First-principles data

With SCAN+rVV10, we obtain for MgCdV2O7 (space group C2) an average electron effective mass of 2.53 m0.
Calculations on D019 WIr3 (space group P63/mmc) with r2SCAN+SOC yield an electronic DOS in a window of about ±0.2 eV centered on the Fermi energy of 0.519 states/eV per atom.
Calculations on orthorhombic CsKAgF5 (space group Pmmm) with HSE12s (remark: doubtful: it relaxed to a cell whose proportions differ from the given one's by over 8%) yield a calculated band gap Eg of 2.2 eV.
With r2SCAN, we obtain for rhombohedral Li4BaSb2 (space group R-3m) a formation enthalpy of -0.9 eV atom⁻¹.
With HSE06, we obtain for monoclinic Sr2Ca2Mg2Sb2AsP (space group Cm) an avg. distance from P to its 6 NNs of 2.921 angstrom and an avg. distance from Sb to its 6 NNs of 3.100 angstrom.
With BLYP, we obtain for tetragonal dimanganese boride (Mn2B) (space group I4/mcm) a lowest optical phonon frequency at Γ (imaginary shown as negative) of 186.9 1/cm.
With HSE06, we obtain for MoIrGe (space group F-43m) (on the lattice of TiIrGe) an electronic DOS in a window of about ±0.2 eV centered on the Fermi energy of 0.717 states/eV per atom and a mean magnitude of the group velocity on the Fermi surface of 3.931 10⁵ m/s.
Calculations on RbLiZrF6 (space group P312) (on the lattice of CsLiZrF6) with SCAN0 yield a calculated direct gap Eg,dir of 10.53 eV.
Calculations on orthorhombic YRhIn2 (space group Cmcm) with rev-vdW-DF2 (remark: doubtful) yield an electronic DOS in a window of about ±0.2 eV centered on the Fermi energy of 0.562 states/eV per atom.
With HSE06, we obtain for tetragonal YPt3P (space group P4mm) (-3% biaxial strain in the (001) plane) (remark: without LO-TO splitting) a highest-frequency Γ mode without LO–TO splitting of 460 1/cm.
Calculations on tetragonal CrNi5 (space group P4/mmm) with r2SCAN yield a formation enthalpy of 0.1 eV atom⁻¹.
With HSE06, we obtain for MgCdPt2In2 (space group P-4m2) a volume of 22 A^3/atom.